Simulation summary

formula, symmetry, system, theory, remark, result
MoTiW₂Si₄, "Pmm2, no. 25", "Nb dopant on a W site (site 3 of 4), 1 in 8", AM05, -, "near-Fermi-level density of states (DOS, window half-width ≈ 0.4 eV) 0.517 states/eV per atom"
BeNaP(100) slab, "P4/nmm, no. 129", 13.1 Å film, r2SCAN meta-GGA, -, surface formation energy 0.6 J m-2
Ga₂Zn₃Ge₃N₈, "P4̄, no. 81", -, HSE06 hybrid DFT, doubtful: it includes the strain energy of another functional's geometry, formation energy -0.3 eV per atom
Cu₆NiRh, "P4/mmm, no. 123", "Ag dopant on a Cu site (next to 8 Cu and 4 Rh), 1 in 24", r2SCAN meta-GGA, -, "near-Fermi-level density of states (DOS, window half-width ≈ 0.4 eV) 0.735 states/eV per atom"
Ag₂V₃(110) slab, "I4/mmm, no. 139", 6.4 Å film, r²SCAN+SOC, doubtful: it includes the strain energy of another functional's geometry, surface formation energy 1.8 J m-2
Pd3Ag, Cmmm, -, r2SCAN meta-GGA, -, a 5.539 Å; b lattice parameter 8.037 Å; unit-cell edge length c 2.773 Å
SrAg2Al2, I4/mmm, "(100) surface, 8.7 Å film", DFT (PBEsol), -, electron work function 3.6 eV
Co₄Fe₂SiGe₃, "Pmm2, no. 25", -, MACE-MPA-0 (machine-learned potential), -, incompressibility 173 GPa